Computed values

AlPSZn (space group R3m, #160) was studied in PET-MAD-S 1.6+D3(BJ) (machine-learned potential), where its arithmetic mean of the Voigt and Reuss shear moduli equals 41.93 GPa, its Hill-averaged Young's modulus equals 106.9 GPa, its stiffness matrix element C11 equals 143.1 GPa, its stiffness matrix element C12 equals 50.36 GPa, its stiffness matrix element C13 equals 41.93 GPa and its stiffness matrix element C33 equals 155.3 GPa.

Within SevenNet-0 (machine-learned potential), F₁₈Os₂RuZn₃ (space group P3, #143) is found to have an arithmetic mean of the Voigt and Reuss shear moduli of 13.37 GPa, a Hill-averaged Young's modulus of 32.52 GPa, a stiffness matrix element C11 of 30.70 GPa, a stiffness matrix element C12 of 4.62 GPa, a stiffness matrix element C13 of 15.88 GPa and a stiffness matrix element C33 of 51.55 GPa.

Within Stillinger-Weber (force field), Cd₃Se₂Te₄Zn₃ (space group Cm, #8) is found to have an arithmetic mean of the Voigt and Reuss shear moduli of 24.79 GPa, a Hill-averaged Young's modulus of 64.74 GPa, a frequency of the highest optical mode at Γ in the computed cell of 295.6 cm⁻¹, an isotropic Poisson ratio (VRH) of 0.306, a longitudinal wave speed c_L in a polycrystal of 3.929 km s⁻¹ and an isotropic aggregate V_S of 2.079 km s⁻¹.

CdHg2Zn2Te5 (space group I-4m2) was studied in PET-OMAD-S (machine-learned potential), where its arithmetic mean of the Voigt and Reuss shear moduli equals 15.69 GPa, its Hill-averaged Young's modulus equals 41.93 GPa, its stiffness matrix element C11 equals 66.55 GPa, its stiffness matrix element C12 equals 23.21 GPa, its stiffness matrix element C13 equals 37.30 GPa and its stiffness matrix element C33 equals 56.50 GPa.